{"formula": "NiMn₅O₁₂", "sg": "C2/m", "xc": "r2SCAN+U+rVV10", "mean Bader atomic volume of nickel [Å³]": 6.8, "mean Bader atomic volume of manganese [Å³]": 6.8, "mean Bader atomic volume of oxygen [Å³]": 12.1}
{"formula": "ZrTi₃Bi₂", "sg": "C2/m", "xc": "r²SCAN", "mean Bader atomic volume of zirconium [Å³]": 18.9, "mean Bader atomic volume of titanium [Å³]": 15.8, "mean Bader atomic volume of bismuth [Å³]": 37.7}
{"formula": "NpCoC₂", "sg": "Amm2", "xc": "r²SCAN", "mean Bader atomic volume of neptunium [Å³]": 18.2, "mean Bader atomic volume of cobalt [Å³]": 11.6, "mean Bader atomic volume of carbon [Å³]": 9.9}
{"formula": "YSc2Rh9", "sg": "R-3m", "xc": "r²SCAN", "mean Bader atomic volume of yttrium [Å³]": 14.5, "mean Bader atomic volume of scandium [Å³]": 11.1, "mean Bader atomic volume of rhodium [Å³]": 17.7}